First-principles data

r2SCAN+rVV10 predicts that GaSbO4 in Cmmm has an E_f of -1.85 eV/atom.

the study of a defect (r2SCAN+rVV10, against HSE06's band edges, with one trapped carrier's self-interaction removed) predicts that potassium replacing barium in Ba3Ge2Se7 in P2_1/c has a dopant formation energy at mid-gap of -0.44 eV.

DFT (r2SCAN) gives Sc3PdSi3 in Pnma an atomic volume of 17.3 Å3/atom.

DFT (r2SCAN) predicts that Cs2Pt in P63/mmc has a calculated density of 6.71 g/cm^3 and an energy of cohesion of 2.43 eV/atom.